DFT results

transition-state theory on rev-vdW-DF2//r2SCAN+rVV10 gives H2O adsorbed on a full inhibitor layer of butylphosphonic acid (bound by BuPO3H2 → PC4H10O3* + ½ H2; 5.4 per nm²) on bare (111) face of copper (1.48 nm² cell, gas at 10 Pa) (remark: r2SCAN+rVV10 missed its lab check on layers' densities and losses; includes a rearrangement of the surface) a log10 of the equilibrium fractional coverage by the intact molecule, ignoring reactions (250 °C) of -13.9.

one-shot HSE06 on r2SCAN+rVV10 orbitals and geometries predicts that a (001) slab in vacuum with 5 cation layers cleaved from bulk α-PbO2-type SnO2 (space group Pbcn) (indexed on a 4.7 × 5.7 × 5.2 Å cell, bare) (remark: not checked against measurements; a one-shot gap may be too wide; the k-mesh can miss a band edge) has an electron affinity (mean of both faces) of 6.13 eV and a calculated band gap (counting any surface states) of 2.25 eV.

r2SCAN ΔSCF gives tellurium incorporated on the oxygen sublattice in β-gallium oxide [No. 12] (charge 0, on the O site with 3 Ga at 1.84 to 1.94 Å, atom: O with 4 Ga at 1.90 to 2.13 Å, 2.9 Å from the defect) (remark: such values missed their lab check) a core-level O 1s binding-energy shift (relative to the same site in the perfect crystal) of -0.47 eV, a core-level O 1s binding-energy shift (relative to the mean over O's sites in the perfect crystal) of -0.37 eV, an initial-state part of the O 1s shift (relative to the same site in the perfect crystal) of -0.30 eV and a final-state (screening) part of the O 1s shift (relative to the same site in the perfect crystal) of -0.17 eV.

r2SCAN+rVV10 gives EtOH adsorbed on Si(100)-(2×1), with one F on each dimer atom (coverage 0.85 per nm², intact) a shortest nonbonded distance from adsorbate O to surface Si of 2.99 Å, a largest change in C-O bond length on adsorption of 0.020 Å and a largest change in C-H bond length on adsorption of -0.010 Å.

ωB97X-D3(BJ) gives gaseous AlMe3(NHMe2) (name: (dimethylamine)trimethylaluminium) a Al-C distance (center to ligand) of 1.982 Å, a Al-N distance of 2.068 Å, a smallest C-Al-C angle of 115 degrees, a largest C-Al-C angle of 117 degrees, a smallest C-Al-N angle of 100 degrees and a largest C-Al-N angle of 103 degrees.

transition-state theory on r2SCAN+rVV10 predicts that the reaction MoO2Cl2 → MoO2Cl* + Cl* at a full inhibitor layer of acetylacetone (enol) (bound by Hacac → C5H7O2* + ½ H2; 3.3 per nm²), less one molecule per cell, on bare (110) face of molybdenum (1.54 nm² cell, gas at 10 Pa) (remark: not checked against measurements; from a constrained structure, not a true saddle; its electronic state is in doubt; with estimated vibrations) has a log10 of the prefactor of the reaction from the adsorbed state in s⁻¹ (400 °C) of 13.2 and a log10 of the rate constant of the reaction from the adsorbed state in s⁻¹ (400 °C) of 8.5.

RPBE//rev-vdW-DF2 predicts that cyclo[CH(O)CH2CH2CHCHCH2CH2CH] adsorbed on Ru(0001) (remark: the same calculation in rev-vdW-DF2 missed its lab check) has a formation energy (against H2O(g), CH4(g) and H2(g)) of 9.89 eV.

PBEsol ΔSCF on r2SCAN+rVV10 geometries gives a surface Zn atom (bonded to 3 O, and to Cl of the adsorbate; 1.6 Å below the adsorbate-free surface's top heavy atom) beside intact adsorbed AlMe2Cl on bare amorphous InGaZnO4 (coverage 0.86 per nm²) (remark: its lab check passed, but had no case like this; one small patch, and a learned potential made the glass; its calibration, in a metal, may not carry over; at best metastable, as a reacted form is lower) a core-level Zn 2p3/2 binding energy (from the vacuum level of the adsorbate-free surface, calibrated to one measured line) of 1027.36 eV.

r²SCAN predicts that polar orthorhombic (Pca21) Hf0.5Zr0.5O2 with Lu on 12.5% of the cation sites and Ta on 12.5% of the cation sites (stress-free, one quasi-random Hf12Zr12Lu4Ta4O64 cell, single domain, axis 1 the long one and 3 along the polarization as counted from fluorite) (remark: not checked against measurements) has an elastic constant C11 of 338 GPa, an elastic constant C22 of 387 GPa, an elastic constant C33 of 378 GPa, an elastic constant C23 of 124 GPa, an elastic constant C13 of 97 GPa and an elastic constant C12 of 129 GPa.

DFT-LDA gives Pca2₁ ZrO2 with 3.12% Mg on cation sites, compensated by vacancies on 1.56% of O sites (clamped to the polar phase's (111) plane at -3% biaxial strain, in its own lowest orientation, one quasi-random Zr31MgO63 cell) (remark: not checked against measurements) a shortest edge of the pseudocubic cell of 4.982 Å, a middle edge of the pseudocubic cell of 4.989 Å and a longest edge of the pseudocubic cell of 5.139 Å.

r²SCAN predicts that silver on a zinc site at an I1-type (0001) stacking fault in zinc oxide (ZnO) [No. 186] (charge -1) has a Bader charge of Ag (on the site nearest the fault plane) of 0.55 e, a distance from Ag to its nearest atom (on the site nearest the fault plane) of 2.28 Å, a Bader charge of Ag (far from the fault) of 0.55 e and a distance from Ag to its nearest atom (far from the fault) of 2.282 Å.

r2SCAN+rVV10 predicts that a cubic MgO (110) slab model (rock salt, Fm-3m, 9 cation layers, no substrate) (bare) (remark: not checked against measurements; the k-mesh can miss a band edge) has an electron affinity (from the bulk band edge, mean of both faces) of 0.05 eV.

r2SCAN+rVV10 gives a free-standing (011) film of 8 cation layers cut from polar orthorhombic (Pca21) HfO2 (polar axis c, with 1 × (O added as a peroxide) on each face per 37 Å² cell) (remark: not checked against measurements; it may have no barrier to the lower form; only metastable) a mean bond length in cation layer 1 (counted from the polarization's positive face) of 2.091 Å, a mean bond length in cation layer 2 (counted from the polarization's positive face) of 2.159 Å, a mean bond length in cation layer 3 (counted from the polarization's positive face) of 2.127 Å, a mean bond length in cation layer 4 (counted from the polarization's positive face) of 2.118 Å, a mean bond length in cation layer 5 (counted from the polarization's positive face) of 2.113 Å and a mean bond length in cation layer 6 (counted from the polarization's positive face) of 2.129 Å.

PBEsol + transition-state theory with r2SCAN vibrations gives lanthanum disilicide (LaSi2) [No. 141] (0.2 at.% excess Si) (remark: the same calculation in r2SCAN missed its lab check on diffusion in compounds; leaves out a mechanism that could be faster; a lower path may exist) a Arrhenius activation energy at 300 °C of the net-transport (not tracer) diffusivity of Si (in the basal plane) of 1.73 eV, a log10 of the net-transport (not tracer) diffusivity of Si in cm²/s at 100 °C (in the basal plane) of -23.8, a log10 of the net-transport (not tracer) diffusivity of Si in cm²/s at 300 °C (in the basal plane) of -15.7 and a log10 of the net-transport (not tracer) diffusivity of Si in cm²/s at 400 °C (in the basal plane) of -13.4.

r2SCAN+rVV10 with HSE06 band edges predicts that interstitial B in wurtzite CdSe [P63mc] (remark: a lower state may be missing; spin-orbit coupling matters here, and is left out) has a transition level above valence band (+3/+1) of 0.93 eV, a transition level below conduction band (+3/+1) of 0.66 eV, a transition level above valence band (+1/0) of 1.51 eV and a transition level below conduction band (+1/0) of 0.07 eV.

harmonic transition-state theory on r2SCAN+rVV10//rev-vdW-DF2 gives the reaction NO* → N* + O* on Co(0001) (remark: the same calculation in rev-vdW-DF2 missed its lab check on barriers) a log10 of the forward rate constant in s⁻¹ (200 °C) of 3.5, a log10 of the forward rate constant in s⁻¹ (300 °C) of 5.1, a log10 of the forward rate constant in s⁻¹ (400 °C) of 6.3 and a log10 of the backward rate constant in s⁻¹ (300 °C, per site at unit coverages) of -8.2.

r²SCAN predicts that Cl-segregated Mo(001)/TiN(001) coincidence interface (one solute atom per 0.79 nm², matched at 8:9 surface cells, rotated by 45°, TiN strained by -0.7% and -0.7%) (remark: this method missed its lab check; an idealized interface, with no sites tried inside the TiN) has a Rice-Wang change in the work of separation per solute atom (negative if embrittling) (solute on the TiN fracture surface) of -2.62 eV and a change in the work of separation per area (solute on the TiN fracture surface) of -0.53 J/m².

GGA-PBEsol gives Co at the Ru(0001)/Si-terminated 3C-SiC(111) coincidence interface (one solute atom per 0.76 nm², matched at 4:3 surface cells, rotated by 30°, SiC strained by 1.4% and 1.4%) (remark: the same calculation in r2SCAN missed its lab check; an idealized interface, with no sites tried inside the SiC; includes a transfer of charge that parted faces wouldn't have) a Rice-Wang change in the work of separation per solute atom (negative if embrittling) (solute on the SiC fracture surface) of 0.31 eV.

GGA-PBEsol predicts that the band of the C-H stretch of CH2 bonded to C and N (the 3rd highest in wavenumber of 3 such; one mode per cell) at the reacting site after the step Hf(NEtMe)4 → Hf(NEtMe)3* + NEtMe* on bare β-Si3N4(0001) (1.5 nm² cell) (remark: not checked against measurements; the product may have lower forms; rough, from few k-points) has an infrared intensity (per cell, summed over both in-plane directions) of 540 km/mol.

r²SCAN predicts that a freestanding (0001) thin film (t = 0.43 nm) of tungsten carbide (WC) [No. 187] (3 atomic layers, both faces W-terminated, 300 K, current along [11-20]) (remark: not checked against measurements) has a ballistic conductance per width of 2.64 G₀/nm, a ballistic conductance per cross-sectional area of 0.480 ×10¹⁵ S/m², a ratio to the bulk's ballistic conductance per area of 1.81 and a ratio to the bulk's conductivity (at the same constant relaxation time) of 2.10.

r2SCAN with semicore states predicts that a Zn atom (bonded to 5 O at 1.95 to 2.45 Å) in amorphous indium gallium zinc oxide with an atomic ratio of In:Ga:Zn = 4:2:3 (defect-free, quenched sample 3) (remark: such values missed their lab check; a learned potential made the glass) has a quadrupole coupling C_Q of ⁶⁷Zn of 16.0 MHz.

optB88-vdW//rev-vdW-DF2 predicts that an adlayer of SiH on Si-terminated tetragonal MoSi2(112) (1.24 nm² cell) (remark: not checked against measurements; may be far too high, as forms that rebuild the surface were set aside) has a mean formation energy per adsorbate (4.8 per nm², against SiH4(g) and H2(g)) of -0.22 eV.

DFT-LDA predicts that polar orthorhombic (Pca21) Hf0.5Zr0.5O2 with Mg on 3.12% of the cation sites and compensating vacancies on 1.56% of the O sites ((111) film at +1% biaxial strain, one quasi-random Zr16Hf15MgO63 cell, single domain, axis 1 the long one and 3 along the polarization as counted from fluorite) (remark: not checked against measurements) has an elastic constant C44 of 80 GPa, an elastic constant C55 of 80 GPa and an elastic constant C66 of 117 GPa.

rev-vdW-DF2 with spin-orbit coupling predicts that a 5-layer stack of MoS2 in AbA CaC AbA BaB AbA stacking (sites lettered from the bottom, anions in capitals) (remark: not checked against measurements) has a valence band maximum relative to the vacuum above (at Γ) of -5.550 eV, a share of the valence band maximum on layer 1 from the bottom of 5 %, a share of the valence band maximum on layer 2 from the bottom of 23 %, a share of the valence band maximum on layer 3 from the bottom of 39 %, a share of the valence band maximum on layer 4 from the bottom of 27 % and a share of the valence band maximum on layer 5 from the bottom of 6 %.